First-principles data

crystal  space group  system  method  remark  result  measured
HfZrNbSe6  -  sheet, +1.5% biaxial strain in its plane  revPBE  doubtful  density of states within about 0.2 eV of the Fermi level 0.551 states/eV per atom  -
tetragonal Nb1 Rb3 Se4  I4̄2m, No. 121  -  MACE-MPA-0+D3(BJ) (machine-learned potential)  -  formation energy -1.0 eV/atom  -
scheelite lanthanum niobate  -  (001) plane strained biaxially by +2%  DFT-PBE  -  lattice constant a 5.538 Å; lattice constant c 11.52 Å; density 5.560 g/cm³; mean distance to the nearest neighbour 1.986 Å; shortest distance from O to its first shell of neighbours 1.881 Å; longest distance from O to its first shell of neighbours 1.881 Å  unstrained LaNbO4 (monoclinic, C2/c): density = 5.906 g/cm³ (powder, X-ray density, XRD unit cell)
Ba2SrO3  P-3m1  at 2 GPa  rigid-ion Morse (force field)  -  volume 19 Å³/atom  -
tetragonal lithium indium oxide  I4₁/amd, No. 141  (001) plane strained biaxially by +1.5%  MACE-MPA-0+D3(BJ) (machine-learned potential)  -  volume 11 Å³/atom  -
rhombohedral ordered RuGe₀.₇₅Si₀.₂₅  R3, No. 146  -  SCAN  doubtful: it includes the strain energy of another functional's geometry  formation energy -0.4 eV/atom  -
rhombohedral Al2 Cu4 Pt1  R3m, No. 160  -  EAM (force field)  -  volume 13 Å³/atom  -
monoclinic Co1 Fe9 Pd1 Pt1  Pm, No. 6  -  EAM (force field)  -  bulk modulus 197 GPa  -
Cr2CN  P-6m2  -4.5% uniaxial strain along [0001]  DFT-PBE  -  density of states within about 0.2 eV of the Fermi level 0.474 states/eV per atom; energy relative to the unstrained cell 40.93 meV/atom; uniaxial stress, positive in tension -35.38 GPa  -
CoNiAl2  P4/mmm  -  PET-OMat-S (machine-learned potential)  -  formation energy -0.6 eV/atom  -
fcc gold  -  -  TPSS  -  bulk modulus 166 GPa  bulk modulus = 172 GPa
trigonal Pt2 S1 Se1 Te2  P3m1, No. 156  -  optB88-vdW  -  formation energy -0.3 eV/atom  -
germanium monosulfide  -  two-dimensional (2D) nanosheet, biaxially strained in plane by +0.5%  HSEsol  doubtful: the k-points may have missed a band edge, or a crossing of bands  ionization potential 5.7 eV  -
hexagonal As3 Ba2 Br3 Hf2  P6̄m2, No. 187  -  DFT-PBEsol  -  density of states within about 0.2 eV of the Fermi level 0.331 states/eV per atom  -
orthorhombic Ge1 Ni1 Pt1 Si1  Pmn2₁, No. 31  (100) plane strained biaxially by +1.5%  DFT-PBEsol  -  longest distance from Ni to its first shell of neighbours 2.960 Å; strain normal to the (100) plane -1.761 %  -
In3Ga5As8  Pm  -  GFN1-xTB (tight binding)  -  volume 24 Å³/atom  -
tetragonal Hf1 O6 Sn2 Ti1  I4mm, No. 107  fixed Ge₂HfTiO₆ cell  HSE03  -  calculated band gap 2.1 eV  -
Sc2InN3  Immm  -  AM05  -  calculated band gap 1.1 eV  -
trigonal Al2 In1 O6 Sc1  P3̄m1, No. 164  uniaxial strain ε = +1% along [112̄0]  DFT-PBEsol  -  energy relative to the unstrained cell 0.661 meV/atom; uniaxial stress, positive in tension 2.120 GPa  -
rhombohedral Ge2 Ho2 Ni15  R3̄m, No. 166  -  DFT-PBE  -  lattice constant a 8.309 Å; lattice constant c 12.20 Å  -
trigonal ordered In₀.₅Ga₀.₅N  P3m1, No. 156  under 9 GPa pressure  DFT-PBEsol  -  lowest optical phonon at the zone centre (negative if imaginary) 99.44 cm⁻¹  -
Ru4Ge3C  R3  +0.5% uniaxial strain along [0001]  PET-OMat-S (machine-learned potential)  -  lowest optical phonon at the zone centre (negative if imaginary) 104.7 cm⁻¹  -
tetragonal H4 K2 Mg1  I4/mmm, No. 139  (001) plane strained biaxially by +3.6%  AM05  -  energy relative to the unstrained cell 5.816 meV/atom; mean in-plane stress, positive in tension 1.621 GPa  -
rhombohedral lanthanum yttrium oxide  R3̄c, No. 167  -  DFT-HSE06  -  calculated band gap 5.8 eV  -
orthorhombic Cl1 N1 V1  Cmmm, No. 65  under 6 GPa pressure  DFT-PBE  -  magnetic moment 0.2 μB/atom  -
VOS  Cmmm  at 8 GPa  DFT-PBEsol  -  density of states within about 0.2 eV of the Fermi level 0.560 states/eV per atom; spin polarisation near the Fermi level 31.59 %; largest spin moment on one atom 1.120 μB  -
monoclinic Al1 As6 Ga1 In4  Cm, No. 8  -  MACE-MPA-0 (machine-learned potential)  without LO-TO splitting  highest zone-center phonon 314 cm-1  -
orthorhombic bismuth tantalate  Cmmm, No. 65  -  DFT-PBE  -  lattice constant a 7.257 Å; lattice constant b 7.396 Å; lattice constant c 3.251 Å; density 8.639 g/cm³; mean distance to the nearest neighbour 2.057 Å  BiTaO4 (phase not stated): density = 9.149 g/cm³ (from XRD lattice parameters)
orthorhombic ordered W₀.₅Mo₀.₅O₃  Cmm2, No. 35  uniaxial strain ε = +3% along [001]  PET-OMAD-S (machine-learned potential)  -  volume 14 Å³/atom  -
rhombohedral Co7 Mo3 Nb2 W1  R3m, No. 160  (112̄0) plane strained biaxially by +0.75%  DFT-r2SCAN  doubtful  energy relative to the unstrained cell 1.758 meV/atom; mean in-plane stress, positive in tension 2.798 GPa  -
monoclinic Al3 B1 N2 P2  Pm, No. 6  -  DFT-PBE  doubtful  mean electronic relative permittivity 8.830; long-wavelength refractive index (mean over directions) 2.971  -
tetragonal zirconium germanate  P4̄2₁m, No. 113  -  SevenNet-l3i5 (machine-learned potential)  -  lowest optical phonon at the zone centre (negative if imaginary) 111.8 cm⁻¹  -